Simulation summary

- SnSi2GeO8 (C2, no. 5): PBE+D3 (remark: doubtful: it includes the strain energy of another functional's geometry) mixing energy relative to SnSi3O8 and SnGe3O8 in the C2 structure 12.08 meV atom⁻¹